- tetragonal Ba4MnOS4 (P4/nmm, no. 129): DFT-r2SCAN total magnetic moment per atom 0.0 μ_B/atom
- monoclinic LaVO2N (C2, no. 5): DFT-r2SCAN total magnetic moment per atom 0.0 μ_B/atom
- tetragonal Na2LuBiS4 (I-4m2, no. 119): HSE06 with spin-orbit coupling calculated energy band gap 0.4 eV
- VOF (Pmn21): DFT-r2SCAN enthalpy of formation -3.0 eV/atom
- tetragonal Ba2MgCl6 (I4/mmm, no. 139): r2SCAN+rVV10 volume 26 Å³ per atom
- trigonal HgHfSe2 (P-3m1, no. 164): r2SCAN+rVV10 calculated density 8.46 g cm⁻³, energy relative to competing phases 31 meV/atom, cohesive energy 4.34 eV/atom
- hexagonal ZrPtBe (P-62m, no. 189): DFT-r2SCAN enthalpy of formation -0.9 eV/atom
- elpasolite Cs2LiLuCl6: DFT-r2SCAN enthalpy of formation -2.4 eV/atom
- tetragonal KInBi2 (I4/mmm, no. 139): DFT (LDA) enthalpy of formation -0.2 eV/atom
- monoclinic Na3Sn2C16 (C2/m, no. 12): r2SCAN+rVV10 enthalpy of formation 0.0 eV/atom
- K2MgCrF6 (P4/mmm): DFT-HSE06 calculated smallest direct band-gap energy Eg,dir 4.05 eV, calculated density 3.22 g cm⁻³
- Zn2P2S6 (P-1): DFT-r2SCAN calculated smallest direct band-gap energy Eg,dir 3.10 eV